DFT results

1. AgBHg2Se4 [I-4]: r2SCAN+rVV10 volume 24 Å³ per atom